## sinoite (Si2N2O), +2.4% uniaxial strain along [100], other dimensions held
DFT-LDA results
avg. NN distance rNN: 1.673 Å
distance from silicon to the closest atom in its first coordination shell: 1.638 Å
largest Si–ligand distance in the first coordination shell: 1.735 Å

## TiZr3O8 (P2/m), on the lattice of TiRu3O8
DFT (PBEsol) results
avg. NN distance rNN: 1.961 Å
Zr-site bond length averaged over the 6 nearest neighbours: 2.022 Å

## orthorhombic GaSc2BN4 (Pmm2), on the lattice of GaAl2BN4
rev-vdW-DF2 results
avg. NN distance rNN: 1.648 Å
Sc-site bond length averaged over the 3 nearest neighbours: 1.876 Å

## orthorhombic CrTi2TaC4 (Cmmm), +2% uniaxial strain along [001], other dimensions held
DFT (PBE) results
avg. NN distance rNN: 2.149 Å
distance from chromium to the closest atom in its first coordination shell: 2.127 Å
largest Cr–ligand distance in the first coordination shell: 2.151 Å

## ZrTe2, freestanding sheet, +1% uniaxial strain along a shortest lattice vector, other dimensions held
DFT (PBE) results
avg. NN distance rNN: 2.910 Å
distance between the outermost atomic planes: 3.585 Å
distance from tellurium to the closest atom in its first coordination shell: 2.910 Å
largest Te–ligand distance in the first coordination shell: 2.915 Å

## rhombohedral CdInAlO4 (R3m), +2% uniaxial strain along [0001], other dimensions held
DFT (PBE) results
avg. NN distance rNN: 2.039 Å
distance from aluminum to the closest atom in its first coordination shell: 1.882 Å
largest Al–ligand distance in the first coordination shell: 1.941 Å

## orthorhombic MnCoPd3Pt3 (Pmm2), +6.75% shear strain between [010] and [100]
DFT (PBE) results
avg. NN distance rNN: 2.661 Å
distance from palladium to the closest atom in its first coordination shell: 2.661 Å
largest Pd–ligand distance in the first coordination shell: 2.847 Å

## SrZrTe6, sheet, +0.75% biaxial strain in its plane
DFT (PBEsol) results
avg. NN distance rNN: 3.078 Å
distance between the outermost atomic planes: 9.104 Å
distance from zirconium to the closest atom in its first coordination shell: 2.948 Å
largest Zr–ligand distance in the first coordination shell: 3.197 Å